We ran r²SCAN+D3(BJ) on monoclinic Sb2OSe2 [C2/m, No. 12] (remark: doubtful) and found that its directionally averaged hole effective mass (harmonic mean) is 0.768 m0.

When rhombohedral CsRbSn2O3 [R-3m, No. 166] ((10-10) biaxial strain, ε = -2.4%) is calculated with SCAN+rVV10, the V/N is 23 A^3/atom.

We ran HSE06 on BaCo2SbAs [I4mm] and found that its K_0 is 74 GPa.

When hexagonal HfTi2B6 [P6/mmm, No. 191] is calculated with HSE12, the computed energy gap is 0.0 eV.